amorphous In-Zn-O with In:Zn = 1:2, O atom (bonded to 1 In and 3 Zn; 2.85 Å from the defect) at an O vacancy holding one H (charge -1; as H on metal; the missing O was bonded to 1 In and 3 Zn; nearest metals Zn at 1.9 Å, Zn at 2.1 Å, In at 2.3 Å, Zn at 2.4 Å and Zn at 2.8 Å)
functional: LAK on r²SCAN geometries
remark: such values missed their lab check; a learned potential made the glass; it may ionize in a larger cell; metals trap two of the electrons, and in HSE06 such forms are almost never as stable as charge +1
C_Q (e²qQ/h) of ¹⁷O: -1.35 MHz

amorphous In-Ga-O with In:Ga = 2:1, O atom (bonded to 3 In and 1 Ga; 3.52 Å from the defect) at interstitial H (charge -1; as a hydroxyl; nearest metals Ga at 2.5 Å, In at 2.7 Å, In at 2.8 Å, In at 3.0 Å and In at 3.1 Å)
functional: HSE06 on r²SCAN geometries
remark: such values missed their lab check; a learned potential made the glass; it may ionize in a larger cell; metals trap two of the electrons, and in HSE06 such forms are almost never as stable as charge +1; includes a lasting rearrangement of the glass
C_Q (e²qQ/h) of ¹⁷O: -3.50 MHz

In-Ga-Zn oxide (amorphous, 1:4:1 metal atomic ratio), O atom (bonded to 3 Ga at 1.86 to 1.89 Å), defect-free, quenched sample 4
functional: r2SCAN
remark: such values missed their lab check; a learned potential made the glass
C_Q (e²qQ/h) of ¹⁷O: 5.76 MHz
quadrupolar asymmetry parameter ηQ: 0.44

amorphous In-Zn-O with In:Zn = 2:1, O atom (bonded to 3 In; 3.01 Å from the defect) at an O vacancy (charge +2; the missing O was bonded to 3 In; nearest metals In at 2.0 Å, In at 2.3 Å, Zn at 3.3 Å, In at 3.3 Å and In at 3.6 Å)
functional: HSE06 on r²SCAN geometries
remark: such values missed their lab check; a learned potential made the glass; the structure isn't a minimum in HSE06; includes a lasting rearrangement of the glass
C_Q (e²qQ/h) of ¹⁷O: 4.78 MHz

amorphous Ga-Zn-O with Ga:Zn = 2:1, O atom (bonded to 2 Ga; 1.65 Å from the defect) at interstitial H (charge +1; as a hydroxyl; nearest metals Zn at 2.3 Å, Ga at 2.4 Å, Zn at 2.5 Å, Ga at 2.7 Å and Ga at 3.2 Å)
functional: r2SCAN
remark: such values missed their lab check; a learned potential made the glass; includes a lasting rearrangement of the glass
C_Q (e²qQ/h) of ¹⁷O: -4.20 MHz
quadrupolar asymmetry parameter ηQ: 0.87

amorphous In-Ga oxide (In:Ga = 1:2), O atom (bonded to 3 Ga at 1.89 to 2.05 Å), defect-free, quenched sample 3
functional: HSE06 on r²SCAN geometries
remark: such values missed their lab check; a learned potential made the glass
C_Q (e²qQ/h) of ¹⁷O: 6.19 MHz

amorphous In-Zn oxide (In:Zn = 5:1), O atom (bonded to 3 In and 1 Zn at 2.04 to 2.39 Å), defect-free, quenched sample 3
functional: HSE06 on r²SCAN geometries
remark: such values missed their lab check; a learned potential made the glass
C_Q (e²qQ/h) of ¹⁷O: 3.96 MHz

amorphous Ga-Zn-O with Ga:Zn = 1:1, O atom (bonded to 3 Ga at 1.89 to 1.94 Å), defect-free, quenched sample 8
functional: HSE06 on r²SCAN geometries
remark: such values missed their lab check; a learned potential made the glass
C_Q (e²qQ/h) of ¹⁷O: 6.44 MHz